We ran r2SCAN with half a core hole on an O atom (neighbours Ga at 1.83 Å (which has 4 O), Zn at 1.91 Å (4 O), In at 2.08 Å (5 O)) in amorphous In-Ga-Zn-O (In:Ga:Zn = 2:1:3) (pristine, quenched model 3, 1 eV broadening, energies calibrated against the measured ZnO peak) (remark: not checked against measurements; a learned potential made the glass) and found that its oxygen K-edge photoabsorption cross section at peak 1 of 4 is 1.11 Mb, its O K-edge XAS peak cross-section (peak 2 of 4) is 1.08 Mb, its O K-edge XANES peak cross-section (peak 3 of 4) is 0.55 Mb and its σ_abs at the 4th of 4 O K-edge maxima is 0.45 Mb.
We ran r2SCAN with a full core hole on an O atom (neighbours Zn at 1.93 Å (which has 4 O), Zn at 2.05 Å (5 O), Zn at 2.05 Å (6 O), In at 2.12 Å (6 O)) in amorphous In-Zn oxide (In:Zn = 1:1) (defect-free, quenched sample 6, 1 eV broadening, energy scale calibrated to ZnO's measured peak) (remark: not checked against measurements; a learned potential made the glass) and found that its oxygen K-edge photoabsorption cross section at peak 1 of 2 is 1.17 Mb and its O K-edge XAS peak cross-section (peak 2 of 2) is 0.87 Mb.
When an O atom (of a hydroxyl; neighbours Ga at 1.94 Å (which has 5 O), In at 2.29 Å (6 O), In at 2.62 Å (6 O); H at 0.972 Å; 0.97 Å from the defect) at interstitial H (charge +1; as a hydroxyl; nearest metals Ga at 2.5 Å, In at 2.7 Å, Ga at 2.9 Å, In at 3.1 Å and Zn at 3.1 Å) in amorphous phase of InGaZnO4 (3 K/ps quench) (broadening = 1 eV, energy calibrated to expt. ZnO peak) is calculated with r2SCAN with half a core hole (remark: not checked against measurements; a learned potential made the glass), the oxygen K-edge photoabsorption cross section at peak 1 of 2 is 0.97 Mb and the O K-edge XAS peak cross-section (peak 2 of 2) is 1.42 Mb.
When an O atom (neighbours Ga at 1.85 Å (which has 4 O), Ga at 1.88 Å (4 O), Ga at 2.00 Å (5 O)) in amorphous In-Ga-Zn oxide (In:Ga:Zn = 2:3:1) (defect-free, quenched sample 6, 1 eV broadening, energy scale calibrated to ZnO's measured peak) is calculated with r2SCAN with a full core hole (remark: not checked against measurements; a learned potential made the glass), the oxygen K-edge photoabsorption cross section at peak 1 of 2 is 1.17 Mb and the O K-edge XAS peak cross-section (peak 2 of 2) is 1.01 Mb.
When an O atom (neighbours Ga at 2.01 Å (which has 5 O), In at 2.14 Å (5 O), In at 2.15 Å (6 O), In at 2.37 Å (6 O)) in amorphous In-Ga oxide (In:Ga = 2:1) (defect-free, quenched sample 4, 1 eV broadening, energy scale calibrated to ZnO's measured peak) is calculated with LAK with a full core hole on r2SCAN geometries (remark: not checked against measurements; a learned potential made the glass), the oxygen K-edge photoabsorption cross section at peak 1 of 3 is 1.10 Mb, the O K-edge XAS peak cross-section (peak 2 of 3) is 0.60 Mb and the O K-edge XANES peak cross-section (peak 3 of 3) is 0.76 Mb.
We ran LAK with a full core hole on r2SCAN geometries on an O atom (neighbours Ga at 1.86 Å (which has 4 O), Ga at 1.94 Å (3 O), Zn at 1.94 Å (4 O); 3.08 Å from the defect) at an O vacancy (charge 0; the missing O was bonded to 1 Ga and 2 Zn; nearest metals Ga at 1.4 Å, Zn at 1.6 Å, Zn at 2.2 Å, Ga at 3.1 Å and Ga at 3.5 Å) in amorphous Ga-Zn oxide (Ga:Zn = 1:1) (1 eV broadening, energy scale calibrated to ZnO's measured peak) (remark: not checked against measurements; a learned potential made the glass) and found that its oxygen K-edge photoabsorption cross section at peak 1 of 2 is 0.98 Mb and its O K-edge XAS peak cross-section (peak 2 of 2) is 0.87 Mb.
When an O atom (of a hydroxyl; neighbours In at 2.22 Å (which has 6 O), In at 2.26 Å (6 O), Zn at 2.29 Å (5 O); H at 0.973 Å; 0.97 Å from the defect) at interstitial H (charge +1; as a hydroxyl; nearest metals Zn at 2.3 Å, Zn at 2.5 Å, In at 2.7 Å, In at 2.7 Å and In at 2.7 Å) in amorphous In-Zn oxide (In:Zn = 1:2) (1 eV broadening, energy scale calibrated to ZnO's measured peak) is calculated with r2SCAN with half a core hole (remark: not checked against measurements; a learned potential made the glass), the oxygen K-edge photoabsorption cross section at peak 1 of 4 is 1.03 Mb, the O K-edge XAS peak cross-section (peak 2 of 4) is 1.00 Mb, the O K-edge XANES peak cross-section (peak 3 of 4) is 0.88 Mb and the σ_abs at the 4th of 4 O K-edge maxima is 0.56 Mb.
When an O atom (of a hydroxyl; neighbours Zn at 2.04 Å (which has 4 O), In at 2.20 Å (6 O), Zn at 2.25 Å (4 O); H at 0.965 Å; 0.97 Å from the defect) at interstitial H (charge +1; as a hydroxyl; nearest metals Zn at 2.6 Å, In at 2.7 Å, Zn at 2.8 Å, In at 2.9 Å and In at 3.2 Å) in In-Zn-O in the amorphous phase (In:Zn at. ratio 5:1) (broadening = 1 eV, energy calibrated to expt. ZnO peak) is calculated with r2SCAN with a full core hole (remark: not checked against measurements; a learned potential made the glass), the oxygen K-edge photoabsorption cross section at peak 1 of 2 is 1.53 Mb and the O K-edge XAS peak cross-section (peak 2 of 2) is 0.46 Mb.
We ran r2SCAN with half a core hole on an O atom (neighbours Ga at 1.85 Å (which has 5 O), Zn at 1.93 Å (5 O), In at 2.06 Å (6 O)) in amorphous In-Ga-Zn-O (In:Ga:Zn = 1:2:1) (pristine, quenched model 8, 1 eV broadening, energies calibrated against the measured ZnO peak) (remark: not checked against measurements; a learned potential made the glass) and found that its oxygen K-edge photoabsorption cross section at peak 1 of 2 is 1.12 Mb and its O K-edge XAS peak cross-section (peak 2 of 2) is 0.45 Mb.
We ran LAK with a full core hole on r2SCAN geometries on an O atom (neighbours Ga at 1.81 Å (which has 4 O), Zn at 1.91 Å (4 O), Zn at 1.93 Å (4 O); 3.76 Å from the defect) at an O vacancy (charge 0; the missing O was bonded to 2 Ga and 1 Zn; nearest metals Ga at 1.6 Å, Ga at 1.6 Å, Zn at 2.9 Å, Zn at 3.4 Å and Zn at 3.4 Å) in Ga-Zn-O in the amorphous phase (Ga:Zn at. ratio 1:2) (broadening = 1 eV, energy calibrated to expt. ZnO peak) (remark: not checked against measurements; a learned potential made the glass; includes a lasting rearrangement of the glass) and found that its oxygen K-edge photoabsorption cross section at peak 1 of 3 is 1.00 Mb, its O K-edge XAS peak cross-section (peak 2 of 3) is 1.18 Mb and its O K-edge XANES peak cross-section (peak 3 of 3) is 0.42 Mb.
We ran LAK with a full core hole on r2SCAN geometries on an O atom (of a hydroxyl; neighbours In at 2.16 Å (which has 6 O), In at 2.23 Å (5 O), In at 2.51 Å (6 O); H at 0.988 Å; 0.99 Å from the defect) at interstitial H (charge +1; as a hydroxyl; nearest metals Ga at 2.6 Å, In at 2.6 Å, In at 2.8 Å, In at 3.0 Å and In at 3.3 Å) in amorphous In-Ga-Zn oxide (In:Ga:Zn = 4:1:1) (1 eV broadening, energy scale calibrated to ZnO's measured peak) (remark: not checked against measurements; a learned potential made the glass; the structure isn't a minimum in HSE06; includes a lasting rearrangement of the glass) and found that its oxygen K-edge photoabsorption cross section at peak 1 of 3 is 0.86 Mb, its O K-edge XAS peak cross-section (peak 2 of 3) is 1.27 Mb and its O K-edge XANES peak cross-section (peak 3 of 3) is 0.36 Mb.
We ran LAK with a full core hole on r2SCAN geometries on an O atom (neighbours Ga at 1.81 Å (which has 4 O), In at 2.15 Å (6 O), In at 2.15 Å (6 O)) in In-Ga-O in the amorphous phase (In:Ga at. ratio 1:5) (pristine, quenched model 5, 1 eV broadening, energies calibrated against the measured ZnO peak) (remark: not checked against measurements; a learned potential made the glass) and found that its oxygen K-edge photoabsorption cross section at peak 1 of 2 is 1.16 Mb and its O K-edge XAS peak cross-section (peak 2 of 2) is 0.82 Mb.
We ran LAK with a full core hole on r2SCAN geometries on an O atom (neighbours Ga at 1.82 Å (which has 4 O), Zn at 1.91 Å (4 O), Zn at 1.97 Å (4 O)) in amorphous In-Ga-Zn-O (In:Ga:Zn = 1:3:6) (pristine, quenched model 6, 1 eV broadening, energies calibrated against the measured ZnO peak) (remark: not checked against measurements; a learned potential made the glass) and found that its oxygen K-edge photoabsorption cross section at peak 1 of 2 is 1.04 Mb and its O K-edge XAS peak cross-section (peak 2 of 2) is 0.40 Mb.
We ran r2SCAN with half a core hole on an O atom (neighbours Ga at 1.91 Å (which has 4 O), Ga at 1.93 Å (5 O), Ga at 1.99 Å (5 O)) in Ga-Zn-O in the amorphous phase (Ga:Zn at. ratio 5:1) (pristine, quenched model 2, 1 eV broadening, energies calibrated against the measured ZnO peak) (remark: not checked against measurements; a learned potential made the glass) and found that its oxygen K-edge photoabsorption cross section at peak 1 of 3 is 1.26 Mb, its O K-edge XAS peak cross-section (peak 2 of 3) is 0.92 Mb and its O K-edge XANES peak cross-section (peak 3 of 3) is 0.58 Mb.
We ran r2SCAN with a full core hole on an O atom (neighbours Ga at 1.86 Å (which has 4 O), Ga at 1.91 Å (5 O), In at 2.17 Å (5 O)) in amorphous In-Ga-Zn-O (In:Ga:Zn = 1:4:1) (pristine, quenched model 3, 1 eV broadening, energies calibrated against the measured ZnO peak) (remark: not checked against measurements; a learned potential made the glass) and found that its oxygen K-edge photoabsorption cross section at peak 1 of 3 is 0.89 Mb, its O K-edge XAS peak cross-section (peak 2 of 3) is 0.81 Mb and its O K-edge XANES peak cross-section (peak 3 of 3) is 0.42 Mb.
When an O atom (neighbours Zn at 1.96 Å (which has 5 O), Zn at 2.00 Å (4 O), In at 2.10 Å (5 O), In at 2.35 Å (6 O)) in In-Zn-O in the amorphous phase (In:Zn at. ratio 1:5) (pristine, quenched model 6, 1 eV broadening, energies calibrated against the measured ZnO peak) is calculated with LAK with a full core hole on r2SCAN geometries (remark: not checked against measurements; a learned potential made the glass), the oxygen K-edge photoabsorption cross section at peak 1 of 3 is 0.89 Mb, the O K-edge XAS peak cross-section (peak 2 of 3) is 0.64 Mb and the O K-edge XANES peak cross-section (peak 3 of 3) is 0.60 Mb.
We ran r2SCAN with a full core hole on an O atom (neighbours Ga at 1.84 Å (which has 5 O), Ga at 1.89 Å (5 O), Zn at 1.94 Å (5 O)) in Ga-Zn-O in the amorphous phase (Ga:Zn at. ratio 2:1) (pristine, quenched model 5, 1 eV broadening, energies calibrated against the measured ZnO peak) (remark: not checked against measurements; a learned potential made the glass) and found that its oxygen K-edge photoabsorption cross section at peak 1 of 3 is 1.41 Mb, its O K-edge XAS peak cross-section (peak 2 of 3) is 0.79 Mb and its O K-edge XANES peak cross-section (peak 3 of 3) is 0.50 Mb.
We ran r2SCAN with a full core hole on an O atom (neighbours Ga at 1.87 Å (which has 4 O), Ga at 1.92 Å (4 O), In at 2.15 Å (6 O)) in amorphous In-Ga-Zn-O (In:Ga:Zn = 2:1:1) (pristine, quenched model 7, 1 eV broadening, energies calibrated against the measured ZnO peak) (remark: not checked against measurements; a learned potential made the glass) and found that its oxygen K-edge photoabsorption cross section at peak 1 of 2 is 1.17 Mb and its O K-edge XAS peak cross-section (peak 2 of 2) is 0.81 Mb.
When an O atom (neighbours Ga at 1.91 Å (which has 4 O), Zn at 2.03 Å (4 O), In at 2.11 Å (4 O), In at 2.22 Å (5 O); 2.43 Å from the defect) at an O vacancy (charge +2; the missing O was bonded to 2 In, 1 Ga and 1 Zn; nearest metals In at 2.0 Å, Zn at 2.3 Å, Ga at 2.3 Å, In at 2.7 Å and In at 3.4 Å) in amorphous In-Ga-Zn-O (In:Ga:Zn = 4:2:3) (broadening = 1 eV, energy calibrated to expt. ZnO peak) is calculated with LAK with a full core hole on r2SCAN geometries (remark: not checked against measurements; a learned potential made the glass; the structure isn't a minimum in HSE06), the oxygen K-edge photoabsorption cross section at peak 1 of 2 is 0.96 Mb and the O K-edge XAS peak cross-section (peak 2 of 2) is 0.51 Mb.
We ran r2SCAN with a full core hole on an O atom (neighbours Ga at 1.94 Å (which has 4 O), In at 2.13 Å (5 O), In at 2.17 Å (4 O), In at 2.24 Å (6 O)) in amorphous In-Ga-Zn-O (In:Ga:Zn = 3:2:1) (pristine, quenched model 2, 1 eV broadening, energies calibrated against the measured ZnO peak) (remark: not checked against measurements; a learned potential made the glass) and found that its oxygen K-edge photoabsorption cross section at peak 1 of 3 is 0.96 Mb, its O K-edge XAS peak cross-section (peak 2 of 3) is 1.30 Mb and its O K-edge XANES peak cross-section (peak 3 of 3) is 0.37 Mb.
When an O atom (neighbours In at 2.09 Å (which has 5 O), In at 2.14 Å (6 O), In at 2.20 Å (6 O), In at 2.31 Å (6 O)) in In-Ga-O in the amorphous phase (In:Ga at. ratio 3:1) (pristine, quenched model 8, 1 eV broadening, energies calibrated against the measured ZnO peak) is calculated with LAK with a full core hole on r2SCAN geometries (remark: not checked against measurements; a learned potential made the glass), the oxygen K-edge photoabsorption cross section at peak 1 of 2 is 1.13 Mb and the O K-edge XAS peak cross-section (peak 2 of 2) is 0.86 Mb.
When an O atom (neighbours Ga at 1.82 Å (which has 4 O), Zn at 1.97 Å (4 O), Zn at 2.02 Å (5 O), Zn at 2.03 Å (5 O)) in amorphous In-Ga-Zn-O (In:Ga:Zn = 5:1:6) (quench 7, defect-free, rearranged to lower energy, 1 eV broadening, energies calibrated to expt. ZnO peak) is calculated with r2SCAN with half a core hole (remark: not checked against measurements; a learned potential made the glass), the σ_abs at the only O K-edge peak is 1.52 Mb.
We ran LAK with a full core hole on r2SCAN geometries on an O atom (of a hydroxyl; neighbours Zn at 1.94 Å (which has 4 O), In at 2.07 Å (6 O); H at 1.001 Å; 1.0 Å from the defect) at interstitial H (charge +1; as a hydroxyl; nearest metals Zn at 2.4 Å, Zn at 2.5 Å, In at 2.6 Å, In at 2.9 Å and Zn at 2.9 Å) in In-Zn-O in the amorphous phase (In:Zn at. ratio 1:3) (broadening = 1 eV, energy calibrated to expt. ZnO peak) (remark: not checked against measurements; a learned potential made the glass; includes a lasting rearrangement of the glass) and found that its oxygen K-edge photoabsorption cross section at peak 1 of 2 is 0.95 Mb and its O K-edge XAS peak cross-section (peak 2 of 2) is 1.21 Mb.
When an O atom (neighbours Ga at 1.82 Å (which has 4 O), In at 2.12 Å (6 O), In at 2.15 Å (6 O)) in In-Ga-O in the amorphous phase (In:Ga at. ratio 1:2) (pristine, quenched model 6, 1 eV broadening, energies calibrated against the measured ZnO peak) is calculated with r2SCAN with a full core hole (remark: not checked against measurements; a learned potential made the glass), the oxygen K-edge photoabsorption cross section at peak 1 of 4 is 1.08 Mb, the O K-edge XAS peak cross-section (peak 2 of 4) is 0.91 Mb, the O K-edge XANES peak cross-section (peak 3 of 4) is 0.64 Mb and the σ_abs at the 4th of 4 O K-edge maxima is 0.46 Mb.